First-principles data

## rhombohedral As1 Ga3 In1 P3 (R3m, rhombohedral)
MN15 results
calculated largest gap near E_F: 2.645 eV
calculated HOMO-LUMO gap: 2.645 eV